| crystal | symmetry | case | theory | remark | result |
|---|---|---|---|---|---|
| PrNi2Sb2 | I4/mmm | at 1.5 GPa | r2SCAN meta-GGA | not the ground state; doubtful | D(E) averaged from about 0.2 eV below to about 0.2 eV above EF 1.329 states/eV per atom |
| PdCu4Al4Sn | Cm | +0.5% biaxial strain parallel to (001) | DFT (PBEsol) | doubtful: the k-mesh, or the interpolation on it, may be too coarse | D(E) averaged from about 0.2 eV below to about 0.2 eV above EF 0.238 states/eV per atom |
| VTiC2 | P-6m2 | - | LDA (VWN) | - | D(E) averaged from about 0.2 eV below to about 0.2 eV above EF 0.352 states/eV per atom; avg. Fermi velocity vF 4.248 10⁵ m/s |
| MnCoAs4 | P2/m | -1% biaxial strain in the (001) plane | DFT (PBEsol) | - | D(E) averaged from about 0.2 eV below to about 0.2 eV above EF 0.390 states/eV per atom; spin polarisation of the electronic states near the Fermi level -56.88 %; highest spin moment of any atom 0.595 μB; E_strained − E_unstrained 3.337 meV/atom; direction-averaged in-plane stress σip (positive for tension) -3.693 GPa |
| Fe7Co | Im-3m | -3% [110] uniaxial strain, lateral dimensions fixed | DFT (PBE) | - | D(E) averaged from about 0.2 eV below to about 0.2 eV above EF 0.793 states/eV per atom; spin polarisation of the electronic states near the Fermi level 25.30 %; highest spin moment of any atom 2.396 μB; σ (uniaxial, tension positive) -10.11 GPa |
| ordered HgS0.5Se0.5 | R-3m | fixed Cd2SSe cell | r2SCAN meta-GGA | - | D(E) averaged from about 0.2 eV below to about 0.2 eV above EF 0.434 states/eV per atom; avg. Fermi velocity vF 5.179 10⁵ m/s |
| LaFe2P2 | I4/mmm | - | DFT (PBE) | - | D(E) averaged from about 0.2 eV below to about 0.2 eV above EF 0.667 states/eV per atom |
| ordered TiS0.5Se1.5 | - | 2D sheet | r2SCAN meta-GGA | - | D(E) averaged from about 0.2 eV below to about 0.2 eV above EF 0.201 states/eV per atom |
| PtNi3GeSi3 | Pm | uniaxial [100] strain of -3% | r2SCAN meta-GGA | - | D(E) averaged from about 0.2 eV below to about 0.2 eV above EF 0.297 states/eV per atom |
| Ru2VN3 | P-6 | - | optB88-vdW | - | D(E) averaged from about 0.2 eV below to about 0.2 eV above EF 0.885 states/eV per atom |
| MnNbAs2 | P-3m1 | +2% biaxial strain parallel to (0001) | DFT-LDA | - | D(E) averaged from about 0.2 eV below to about 0.2 eV above EF 0.719 states/eV per atom; avg. Fermi velocity vF 2.965 10⁵ m/s; spin polarisation of the electronic states near the Fermi level -23.43 %; highest spin moment of any atom 2.171 μB |
| LiSb2 | Cmcm | - | DFT-LDA | - | D(E) averaged from about 0.2 eV below to about 0.2 eV above EF 0.367 states/eV per atom |